Computed values

tetragonal Ga4Cu3Se8 in I-4m2, no. 119 | r2SCAN+rVV10 | B0 62 GPa
orthorhombic In2NiLu in Cmcm, no. 63 | DFT-r2SCAN | G 48 GPa | Young's modulus (Y) 122 GPa
tetragonal Ba2Na2CsH5Br2 in I4/mmm, no. 139 | DFT-r2SCAN | atomic volume 22.4 Å³ per atom
GaVF5 in C2/c, (20-1) surface | r2SCAN+U (remark: may be polar) | surface energy 0.70 J m-2
Ta2Te3 in R-3m | r2SCAN+rVV10 | formation enthalpy -0.19 eV per atom
chalcopyrite-type ZnGeP2, substitutional Li impurity at the Zn site (Li_{Zn}) | a hydrogen-like model (on r2SCAN's band mass) (remark: a hydrogen-like estimate) | deepest defect transition level, from the nearer of the VBM and CBM 0.03 eV | energy of the defect's acceptor level (E_VBM = 0) 0.03 eV
tetragonal ordered HfGe0.5Si0.5O4 in I-4m2, no. 119 | DFT-HSE06 | calculated minimum direct band gap 6.87 eV | calculated Eg (with SOC) 6.87 eV
rhombohedral Sn8In31SbS32 in R3, no. 146 | HSEsol | net magnetic moment μ 0.00 μB/atom
orthorhombic VCu2CsTe4 in Ama2, no. 40, neutral vacant Cu site (Va_{Cu}), Cu-rich limit | DFT-r2SCAN | E_form 0.98 eV
tetragonal AlZnRe2 in P4mm, no. 99 | DFT-r2SCAN | net magnetic moment μ 0.00 μB/atom
CaMgAl2Si2N6 in P21 | TASK | calculated band gap Eg 5.58 eV
K4MgS3 in C2/m | DFT-HSE06 | calculated minimum direct band gap 3.27 eV
monoclinic Ni10V3Si (001) in C2/m, no. 12 | RPBE | RPBE adsorption energy of O 0.11 eV | RPBE adsorption energy of CO -1.09 eV | RPBE adsorption energy of O relative to that of CO 1.20 eV
Nb2O5 in Pmmn | DFT-HSE06 | calculated band gap Eg 3.88 eV [lab value: Nb2O5 (phase not stated): band gap = 3.4 eV (n-type)]
rhombohedral Zr3O in R-3c, no. 167 | DFT-r2SCAN | elongation of the crystal's equilibrium form 1.07 | flatness of the Wulff polyhedron 1 | ⟨γ⟩_Wulff 1.88 J m-2 | energy of formation of a 5 nm nanocrystal -1.257 eV per atom | sphericity of the Wulff shape 0.96
Zr6PtCd in Pm-3, neutral Cd vacancy | DFT-r2SCAN | total magnetic moment change ΔM upon vacancy formation 0.05 Bohr magnetons
cubic Nd3AsTe3 in I4132, no. 214 | r2SCAN+rVV10 | atomic volume 34.2 Å³ per atom
trigonal Au3PdMo4C2 in P-3m1, no. 164 | DFT-r2SCAN | atomic volume 14.5 Å³ per atom
GdIn3Ga8F36 in P-3 | DFT-r2SCAN (remark: the magnetic order is undecided) | net magnetic moment μ 0.15 μB/atom
Ba3ScHfZrO8F in Imma | DFT-HSE06 | calculated band gap Eg 5.07 eV
monoclinic Hf2Te11 in C2/m, no. 12 | r2SCAN+D4 | E_exf 12.4 meV/Å^2
monoclinic RhAlLa2O6 in P21/m, no. 11 | TASK | calculated difference between the minimum direct gap and the fundamental gap with the TASK functional 0.00 eV
orthorhombic BeCdSe2 in Pna21, no. 33 | DFT-r2SCAN | r2SCAN-calculated ε_inf 6.07
tetragonal Ru4GdCsSi4 in P4/mmm, no. 123 | DFT-r2SCAN | atomic volume 20.9 Å³ per atom